DFT results

GGA-PBEsol run on monoclinic Rb₂In₂As₂O(010) surface (#12), 6.4 Å thick film finished: IP = 4.03 eV
HISS+SOC run on tetragonal Ti₄Rh₂Pt₂CuAg₃Al₄ (#121) finished: calculated band gap = 0.00 eV
HSE run on trigonal CsCaSbCl₆(11-20) surface (#149), 3.5 Å thick film finished: IP = 7.16 eV
r²SCAN run on orthorhombic TaNbW₆ (#47) finished: electronic density of states near the Fermi level (within about 0.4 eV) = 0.410 states/eV per atom
HSE run on Au6InSn3 (Cmc21), (110) surface, 13.9 Å film finished: work function φ = 4.46 eV
LDA run on pyrite-type GeN₂, B replacing N, 1 of 16 replaced (remark: doubtful: it includes the strain energy of another functional's geometry) finished: substitution energy = 2.51 eV
HSEsol run on hexagonal SrZn₂(10-10) surface (#194), 10.0 Å thick film finished: work function φ = 2.46 eV
WC run on GaAlP2 (C2), In substituting for Al (site 2 of 3), 1 in 9 (remark: doubtful: it includes the strain energy of another functional's geometry) finished: substitution energy = 0.88 eV